Computed values

Within transition-state theory on r2SCAN+rVV10, the reaction Mo(CO)6 → Mo(CO)5* + CO on amine-functionalized monoclinic HfO$_2$(001) bearing 3.8 bridging NH$_2$ and 3.8 bridging OH groups per square nanometer (1.06 nm² cell, gas at 10 Pa) (remark: this method missed its lab check on sticking probabilities; the slab has a lower form) is found to have an Arrhenius activation energy referenced to the adsorbed state at 250 °C of 1.28 eV, a log10 of the pre-exponential factor for the reaction from the adsorbed state in s⁻¹ at 250 °C of 13.0, a log10(k/s⁻¹) from the adsorbed state at 250 °C of 0.6, a lg(k$_{rev}$/s⁻¹), T = 250 °C of 7.8 and a log10 of the probability of reaction per gas-surface collision at 250 °C of -11.2.